Computed values

## TaN [Fm-3m, no. 225], randomly placed Si atoms on Ta sites, Ta-site fraction 24%, overall site fraction 12.0/100
PBEsol results
remark: the perfect host distorts too; many defects may have changed form on relaxing
shortest Si–Si distance: 2.58 angstrom
minimum Si–Ta nearest-neighbor distance: 2.51 angstrom
minimum Si–N nearest-neighbor distance: 1.69 angstrom
shortest Ta–Ta distance: 2.67 angstrom
minimum Ta–N nearest-neighbor distance: 2.05 angstrom
shortest N–N distance: 2.48 angstrom

## CoSi [P213, no. 198], randomly placed Si vacancies, 24% Si-site defects, equivalent to 12.0 in every 100 lattice sites, spins initialized ferromagnetically
PBEsol results
shortest Si–Si distance: 2.52 angstrom
minimum Si–Co nearest-neighbor distance: 2.16 angstrom
shortest Co–Co distance: 2.25 angstrom

## amorphous-phase W5Si3, prepared by the melt-quenching technique
PBEsol results
remark: a learned potential made the glass
shortest Si–Si distance: 2.28 angstrom
d_min(Si–W): 2.35 angstrom
shortest W–W distance: 2.46 angstrom